DFT results

We ran HSE06+D3 on Sb2OSeS [P-1, No. 2] (remark: without LO-TO splitting) and found that its top optical phonon is 642 cm⁻¹.